## CoMnVO₄ in #8
r2SCAN+U results
net magnetization: 0.86 μ_B/atom

## Gd6CoTe2 in P-62m
DFT-PBE results
net magnetization: 5.03 μ_B/atom

## TiWBr₆ in #84
r2SCAN+U+rVV10 results
remark: the magnetic order is undecided
net magnetization: 0.00 μ_B/atom

## PbO₂ in #141
DFT-r2SCAN results
net magnetization: 0.00 μ_B/atom

## cubic dinitrogen tetroxide (NO₂) in #204
PBE+D3 results
net magnetization: 0.00 μ_B/atom

## BiSiS₃ in #7
r2SCAN+rVV10 results
net magnetization: 0.00 μ_B/atom

## Mn₂O₃ in #45
r2SCAN+rVV10 results
net magnetization: 0.00 μ_B/atom

## cubic elpasolite Cs₂NaTmF₆
DFT-PBE results
remark: 4f moments left out
net magnetization: 0.00 μ_B/atom